Calculated properties

formula & symmetry & functional & result \\
\hline
Mo3 N1 Pd1 & Pm-3m & r²SCAN & field gradient Vzz (Mo) -11.2 ×10²¹ V/m²; field gradient's asymmetry (Mo) 0.00; quadrupole coupling size (Mo) 5.96 MHz; highest NQR line (Mo) 1.79 MHz; field gradient Vzz (Pd) 0.00 ×10²¹ V/m²; field gradient Vzz (N) 0.00 ×10²¹ V/m² \\
Pb1 Rh1 & P6/mmm & r²SCAN & bulk modulus 125 GPa \\